## Sr3Sn2Si2 (Immm)
r2SCAN results
density of states at the Fermi level with spin-orbit coupling: 0.51 per eV per atom

## Cs1 Hg1 Na3 (P21/m, no. 11)
r2SCAN results
density of states at the Fermi level with spin-orbit coupling: 0.44 per eV per atom

## Cr1 S4 Tl2 U1 (P2/m, no. 10)
r2SCAN results
density of states at the Fermi level with spin-orbit coupling: 0.29 per eV per atom

## Ba6 N1 Pt1 (P-31m, no. 162)
r²SCAN+rVV10 results
density of states at the Fermi level with spin-orbit coupling: 0.66 per eV per atom

## Au6 Hf1 Ti2 (C2/m, no. 12)
r2SCAN results
density of states at the Fermi level with spin-orbit coupling: 0.65 per eV per atom

## Au2 Pd1 (R-3m, no. 166)
r2SCAN results
density of states at the Fermi level with spin-orbit coupling: 0.43 per eV per atom

## Ba2 Cu2 Sn1 (C2/c, no. 15)
r2SCAN results
density of states at the Fermi level with spin-orbit coupling: 0.09 per eV per atom

## HoIr (Pm-3m)
r2SCAN results
remark: 4f levels left out
density of states at the Fermi level with spin-orbit coupling: 0.30 per eV per atom

## Fr2 I1 Na1 (P4/mmm, no. 123)
r²SCAN+rVV10 results
density of states at the Fermi level with spin-orbit coupling: 0.33 per eV per atom

## Al1 Au4 P10 (R3m, no. 160)
r2SCAN results
density of states at the Fermi level with spin-orbit coupling: 0.22 per eV per atom

## As3 Fe2 Te1 (Pm, no. 6)
r2SCAN results
density of states at the Fermi level with spin-orbit coupling: 0.23 per eV per atom

## Ir1 Mo1 Zn2 (P4mm, no. 99)
r2SCAN results
density of states at the Fermi level with spin-orbit coupling: 0.37 per eV per atom

## CaPt2B2C (I4/mmm)
r2SCAN results
density of states at the Fermi level with spin-orbit coupling: 0.14 per eV per atom
E_coh (SOC): 5.98 eV per atom

## Ir1 Ni5 (P-62m, no. 189)
r2SCAN results
density of states at the Fermi level with spin-orbit coupling: 1.21 per eV per atom
E_coh (SOC): 4.85 eV per atom

## Ag1 Ba1 Te3 V1 (P21/m, no. 11)
r²SCAN+rVV10 results
density of states at the Fermi level with spin-orbit coupling: 0.40 per eV per atom

## LaYAu2 (P4/mmm)
r2SCAN results
density of states at the Fermi level with spin-orbit coupling: 0.57 per eV per atom

## Bi1 Sb2 Zr2 (P4/mbm, no. 127)
r2SCAN results
density of states at the Fermi level with spin-orbit coupling: 0.58 per eV per atom

## Hf1 Mn4 Zr1 (P63mc, no. 186)
r2SCAN results
density of states at the Fermi level with spin-orbit coupling: 0.50 per eV per atom
E_coh (SOC): 4.27 eV per atom

## Ni2AsTe (P-6m2)
r2SCAN results
density of states at the Fermi level with spin-orbit coupling: 0.61 per eV per atom

## TaPt (Pmma)
r2SCAN results
density of states at the Fermi level with spin-orbit coupling: 0.47 per eV per atom
E_coh (SOC): 7.00 eV per atom

## Al3 Ge2 Pt1 Zr3 (P-62m, no. 189)
r2SCAN results
density of states at the Fermi level with spin-orbit coupling: 0.65 per eV per atom

## Ga1 Ta2 V3 (R-3m, no. 166)
r2SCAN results
density of states at the Fermi level with spin-orbit coupling: 1.01 per eV per atom

## BaRhNpS3 (P21/m)
r2SCAN results
density of states at the Fermi level with spin-orbit coupling: 0.39 per eV per atom

## Mg1 Pt2 Rh1 (Cmmm, no. 65)
r2SCAN results
density of states at the Fermi level with spin-orbit coupling: 0.76 per eV per atom
E_coh (SOC): 4.82 eV per atom